r²SCAN+rVV10//rev-vdW-DF2 gives CH3CHNCH3_ads → CH3CNCH3_ads + H_ads on aluminum-terminated NiAl(100) (remark: not checked against measurements) a reaction energy (each species adsorbed separately) of -0.14 eV.
rev-vdW-DF2//r²SCAN+rVV10 gives the etch step (*Ge)Ge(OH)3 + HF(g) → *GeH + GeF(OH)3(g) (HF breaking the last Ge-Ge back bond; once the site has reacted with 2 H2O) on slab of Ge(111) whose top-layer atoms are each capped with one H (in-plane cell area of 1.25 nm²) (remark: not checked against measurements; may include the relief of strain in an etched pit) a reaction energy (from the separated reactants to the separated products) of -0.12 eV, a reaction energy (from the separated reactants to the adsorbed products, before desorption) of -0.56 eV and a desorption energy of the gaseous product of 0.43 eV.
rev-vdW-DF2 gives the reaction SiF2CH3* → CH3* + SiF2* on Mo/Si-terminated tetragonal MoSi2(110) (remark: not checked against measurements) a reaction energy (each species adsorbed separately) of 0.46 eV.
optB88-vdW//rev-vdW-DF2 predicts that the conversion of cyclo[CH(SiH3)CHCHCHCH](ads) to Cp(ads) and SiH3(ads) on HfSi(210) terminated by silicon (cell setting b < c < a) (remark: not checked against measurements) has a reaction energy (each species adsorbed separately) of -0.63 eV.
RPBE//r²SCAN+rVV10 gives the etch step *GaF2 + *O + HF(g) + H2O(g) → *GaF2-F + *O-H + H2O(g) (HF splitting its H-F bond over GaF2 and O, with H2O as the proton's relay) on fluorinated β-Ga2O3(010) with 2.9 terminal and 8.7 bridging F per nm² (at a site with one Ga that starts bonded to F at 1.75, F at 1.99, O at 1.87, O at 1.87 and O at 2.05 Å, 1.37 nm² cell) (remark: not checked against measurements; the product is barely a minimum; the surface is metastable, as it has a lower form) a reaction energy (from the separated reactants to the adsorbed products, before desorption) of -0.18 eV and a desorption energy of the gaseous product of 0.26 eV.
RPBE//rev-vdW-DF2 gives the reaction Hf(NH2)CpCl3* → Hf(NH2)CpCl2* + Cl* on Hf/N-terminated HfN(100) (remark: this method puts whole depositions too far uphill) a reaction energy (each species adsorbed separately) of -0.40 eV.
HSE06-D3(BJ)//r²SCAN+rVV10 gives the ligand transfer F* + NbCl5 → Cl* + NbFCl4, which hands Cl to a top Ga atom (originally bonded to 5 F) on GaF3(01-12) (5-fold-coordinated site) (cell area 2.01 nm²) (remark: not checked against measurements; the ligand ends on another atom) a reaction energy (from the separated reactants to the separated products) of -0.45 eV.
optB88-vdW//rev-vdW-DF2 gives SiI2CH3* dissociation into CH3* and SiI2* on the Si/Ti-terminated Ti5Si3(0001) surface (remark: not checked against measurements; the program warned about an electronic state) a reaction energy (each species adsorbed separately) of -0.56 eV.
rev-vdW-DF2 gives the elementary step *SiCl2N(CH3)2 → *SiClN(CH3)2 + *Cl over Sc/Si-terminated ScSi(010) (lattice parameters ordered c < a < b) (remark: not checked against measurements) a reaction energy (each species adsorbed separately) of -0.50 eV.
r²SCAN+rVV10//rev-vdW-DF2 gives the reaction Ni(Cp)* → Ni(cyclo[CCHCHCHCH])* + H* on Al-terminated Ni2Al3(10-11) (remark: this method puts whole depositions too far uphill) a reaction energy (each species adsorbed separately) of 0.27 eV.
RPBE//rev-vdW-DF2 gives the reaction MoH2(cyclo[CCHCHCHCH])(Cp)* → MoH2(Cp)* + cyclo[CCHCHCHCH]* on Si-terminated Mo5Si3(110) (remark: this method puts whole depositions too far uphill) a reaction energy (each species adsorbed separately) of -1.23 eV.
HSE06-D3(BJ)//r²SCAN+rVV10 with a ωB97M-V cluster correction predicts that the reaction Si-H* + InCl3 → Si-InCl2* + HCl (ligand exchange on a hydrogen-ended surface) on H-terminated Si(100)-(2×1) with one H per dimer atom (simulation cell of area 1.18 nm²) (remark: not checked against measurements; other bonds change too) has a reaction energy (from the separated reactants to the separated products) of -0.06 eV, a reaction energy (from the separated reactants to the adsorbed products, before desorption) of -0.45 eV and a desorption energy of the gaseous product of 0.39 eV.
RPBE//rev-vdW-DF2 gives the elementary step CoH(PF3)3* + * → CoH(PF3)2* + PF3* on Co(0001) (remark: this method puts whole depositions too far uphill) a reaction energy (each species adsorbed separately) of -0.16 eV.
rev-vdW-DF2//r²SCAN+rVV10 predicts that the ligand transfer F* + BCl3 → Cl* + BFCl2, which hands Cl to a top Sc atom (originally bonded to 5 F; already with 1 Cl in place of as many F) on ScF3(100) at its fivefold site (1.62 nm² cell) (remark: not checked against measurements; other bonds change too) has a reaction energy (from the separated reactants to the adsorbed products, before desorption) of -0.29 eV.
RPBE//rev-vdW-DF2 predicts that the reaction CH3CH(CH3)NH2* → CH3CH(CH3)NH* + H* on Co/Si-terminated CoSi2(110) (remark: not checked against measurements) has a reaction energy (each species adsorbed separately) of -0.11 eV.
RPBE//rev-vdW-DF2 gives the dissociation of adsorbed Si3H8 into adsorbed SiH3SiHSiH3 and H on O-covered, Si-terminated tetragonal WSi2(112) (12.9 O nm⁻²) (A = 1.24 nm²) (remark: not checked against measurements; the surface itself rearranges; it may split as it lands; may include a further rebuilding of the surface) a reaction energy (each species adsorbed separately) of -0.25 eV.